DFT results

According to r²SCAN ΔSCF, the vacancy-Si pair (VAs–SiGa) in CuAu-I ordered InGaAs2 in No. 115 (In and Ga in alternate (001) planes (the real alloy is mostly random), charge 0, atom: As with 1 Si at 2.47 Å, 1 Ga at 2.49 Å and 2 In at 2.63 to 2.64 Å, 2.5 Å from the defect) (remark: such values missed their lab check; one k-point can split like atoms by about 0.3 eV) has a core-level As 3d binding-energy shift (relative to the perfect crystal) of 0.05 eV, an initial-state part of the As 3d shift (relative to the perfect crystal) of 0.10 eV and a final-state (screening) part of the As 3d shift (relative to the perfect crystal) of -0.05 eV.